Computed values

non-crystalline GeSe, reaction Ge-Ge + NH3 → Ge-NH2 + H-Ge of one molecule with one Ge-Ge bond, for a typical Ge–Ge bond of 2.47 Å, with 2 Se and 2 Ge neighbors on the attacked atom and 2 Se and 2 Ge on the leaving atom, whose other bonds make angles of 91°, 102° and 151° with this bond / r2SCAN on r2SCAN+rVV10 geometries (remark: not checked against measurements; a learned potential made the glass) / energy of the molecule beside the bond before it reacts (relative to the free gas and the empty glass) 0.21 eV
non-crystalline ZnSnO₃, reaction Zn-O + H2 → Zn-H + H-O of one molecule with one Zn-O bond, one representative site: d(Zn–O) = 2.06 Å, attacked Zn neighbors 5 O, leaving O neighbors 2 Sn + 2 Zn, ∠Zn–O–X = 104°, 109°, 110° from this bond / r2SCAN on r2SCAN+rVV10 geometries (remark: not checked against measurements; a learned potential made the glass; the search is unsure in glasses with a metal) / energy of the molecule beside the bond before it reacts (relative to the free gas and the empty glass) 0.91 eV
a-Si:H with C_H = 10 at.% (simulation cell: H₁₂Si₁₀₈), reaction Si-H + CH3OH → Si-OCH3 + H2 of one molecule with one Si-H bond, at one representative 1.5 Å bond, attacked Si with bond lengths Si–H 1.50 Å and Si–Si 2.38, 2.39 and 2.41 Å, leaving H bonded to 1 Si / r2SCAN+rVV10 (remark: not checked against measurements; a learned potential made the glass; some cells of the glass have a lower form) / energy of the molecule beside the bond before it reacts (relative to the free gas and the empty glass) -0.19 eV
non-crystalline WO₃, reaction W-O + H2S → W-SH + H-O of one molecule with one W-O bond, one site chosen for a low-lying TS, d(W–O) = 1.94 Å, ∠W–O–W = 105°, 5 O on the attacked W, 2 W on the leaving O / PBE0-D3(BJ) on r2SCAN+rVV10 geometries (remark: not checked against measurements; a learned potential made the glass; other bonds change too; its cells are open ones, with large voids; the search is unsure in glasses with a metal; counted from a lower form of the glass) / energy of the molecule beside the bond before it reacts (relative to the free gas and the empty glass) -0.91 eV
hydrogenated amorphous silicon carbon nitride (SiCN:H) with 21 at.% H (model composition Si₄₆N₃₂C₂₆H₂₈), reaction Si-H + HBr → Si-Br + H2 of one molecule with one Si-H bond, single typical site, bond length 1.49 Å, target Si coordination: 1 H, 1 N, 2 C, leaving H coordination: 1 Si / r2SCAN+rVV10 (remark: not checked against measurements; the glass is a bond-switching model; this glass's gap and easiest reactions may be those of defects) / energy of the molecule beside the bond before it reacts (relative to the free gas and the empty glass) 1.34 eV
borophosphosilicate glass with three B and two P to 14 Si (modelled as Si28B6P4O75), reaction B-O + H2S → B-SH + H-O of one molecule with one B-O bond, at one 1.36 Å bond picked for a low product, with the attacked B bonded to 3 O, and the leaving O to 1 B and 1 Si at an angle of 149° to the bond / PBE0-D3(BJ) on r2SCAN+rVV10 geometries (remark: not checked against measurements; the glass is a bond-switching model) / energy of the molecule beside the bond before it reacts (relative to the free gas and the empty glass) -0.33 eV
non-crystalline GeSe₂, reaction Ge-Se + H2S → Ge-SH + H-Se of one molecule with one Ge-Se bond, one bond chosen as representative, 2.36 Å long, coordination 4 Se at the attacked Ge and 2 Ge at the leaving Se, angle at that Se 102° / PBE0-D3(BJ) on r2SCAN+rVV10 geometries (remark: not checked against measurements; a learned potential made the glass) / energy of the molecule beside the bond before it reacts (relative to the free gas and the empty glass) 0.22 eV
amorphous SiBCN with 8 at.% H (Si₂₈B₂₄N₅₄C₈H₁₀ model), reaction Si-C + CH3OH → Si-OCH3 + H-C of one molecule with one Si-C bond, a single 1.93 Å bond, picked for its low TS energy, between the attacked Si (bound to 3 N, 1 C) and the leaving C (bound to 2 B, 2 Si, angles to the bond 95°, 112°, 129°) / r2SCAN on r2SCAN+rVV10 geometries (remark: not checked against measurements; the glass is a bond-switching model; this glass's gap and easiest reactions may be those of defects) / energy of the molecule beside the bond before it reacts (relative to the free gas and the empty glass) 0.07 eV
hydrogenated a-SiC containing 42 atom % H (Si₄₀C₄₄H₆₀ supercell), reaction Si-C + CH3OH → Si-OCH3 + H-C of one molecule with one Si-C bond, at one 1.88 Å bond chosen for a low-lying TS, where the attacked Si has 4 C neighbors and the leaving C has 4 Si, at 85°, 119° and 137° to the bond / rev-vdW-DF2 on r2SCAN+rVV10 geometries (remark: not checked against measurements; the glass is a bond-switching model) / energy of the molecule beside the bond before it reacts (relative to the free gas and the empty glass) -0.15 eV